DFT results

compound	system	method	remark	mean phonon-defect scattering rate from the mass change alone (2 THz) [ns⁻¹]	mean phonon-defect scattering rate from the mass change alone (3 THz) [ns⁻¹]	mean phonon-defect scattering rate from the mass change alone (4 THz) [ns⁻¹]	mean phonon-defect scattering rate from the mass change alone (6 THz) [ns⁻¹]	mean phonon-defect scattering rate from the mass change alone (8 THz) [ns⁻¹]	mean phonon-defect scattering rate from the mass change alone (12 THz) [ns⁻¹]
4H-silicon carbide	Ti_{Si} center, 4H polytype, quasi-cubic (k) Si site, neutral, 1e20 defects/cm³	PBEsol (partly with r²SCAN force constants) + T-matrix and Boltzmann transport	the same calculation in r2SCAN missed its lab check; from a small supercell, whose images affect the defect strongly	0.044	0.25	0.96	10	57	30